First-principles data

Compound & Case & Method & Remark & C_Q(¹⁷O) [MHz] & EFG tensor asymmetry \\
\hline
low-density non-crystalline InGaZnO$_4$ (mass density 4.75 g/cm³) & O atom (bonded to 2 In and 1 Ga; 2.79 Å from the defect) at an O vacancy (charge 0; the missing O was bonded to 3 In and 1 Ga; nearest metals In at 2.0 Å, Ga at 2.0 Å, In at 2.2 Å, In at 2.5 Å and Zn at 3.5 Å) & DFT (r2SCAN) & such values missed their lab check; a learned potential made the glass; the sign means little, as η is near 1 & 3.49 & 0.92 \\